Simulation summary

With SevenNet-l3i5 (machine-learned potential), we obtain for cubic Cu7Ti in Fm-3m a ΔHf of 0.08 eV atom⁻¹.
With PBEsol+DMFT, we obtain for rhombohedral nickel cyanamide in R-3m a maximum dynamically screened moment of a d shell in the paramagnetic state of 1.789 μ_B and a maximum equal-time d-shell moment of 1.850 μ_B.